According to HSE06, Cd2 Mg2 S3 Se1 [R3m] has a calculated bandgap energy of 2.75 eV.
According to r²SCAN, S1 Se3 Tl3 V1 [R3m] has a heat of formation of -0.68 eV per atom.
According to PBEsol, Hf₂InC MAX phase [P6₃/mmc] (P = 16 GPa) has a volume per atom of 15.7 Å^3/atom.
At the r2SCAN+D3(BJ)-ATM level, Hf1 O6 Sr2 Zr1 [Cm] shows an electron effective mass of 0.49 m₀.
According to revTPSS, As1 B5 N3 P1 [Imm2] has an electron effective mass of 0.29 m₀.
At the r²SCAN level, ZnCdGeSe4 [I-4] shows a volume per atom of 26.6 Å^3/atom.
At the r²SCAN level, Br4 Cs1 Rb1 [C2/m] shows a heat of formation of -1.49 eV per atom.
At the PBEsol level, ZrInZn2 [P4/mmm] shows a c33 of 162.0 GPa, a c44 of 71.72 GPa, a direction-averaged Drude plasma frequency of 4.649 eV, an in-plane Drude plasma frequency of 4.516 eV, an intraband plasma energy for polarisation parallel to the c axis of 4.903 eV and a directionally averaged resistivity–mean free path product of 16.35 10⁻¹⁶ Ω m².
According to PET-OMAD-S (machine-learned potential), Mg1 Si2 [R-3m] has a heat of formation of -0.03 eV per atom.
According to PET-OMat-S (machine-learned potential), Cu1 Ni2 Sn1 [I4/mmm] has a softest optical mode frequency at q = 0 (negative if unstable) of 143.1 cm^-1.
According to LDA, Br4 Cd1 Nb1 [C2/m] has a volume per atom of 25.3 Å^3/atom.
According to HISS, Fr2CdH4 [I4/mmm] (+1.8% shear strain between [001] and [110]) has a calculated bandgap energy of 2.56 eV.
At the r²SCAN level, Ga [Cmcm] (P = 6 GPa) shows a softest optical mode frequency at q = 0 (negative if unstable) of 61.01 cm^-1.
At the TASK level, S1 Si2 Te3 [C2] shows an electron effective mass of 0.86 m₀.
According to LDA, Hf1 Mo1 S3 Te1 [P3m1] (P = 4 GPa) has a near-Fermi-level density of states (DOS, window half-width ≈ 0.2 eV) of 0.648 states/eV per atom.
As measured, unstrained ZrO2 (monoclinic, P21/c) has a refractive index of 2.15. According to G0W0+BSE, monoclinic ZrO2 [P21/c] (-2.4% uniaxial strain along [010]) has a n_BSE(589 nm) of 2.252.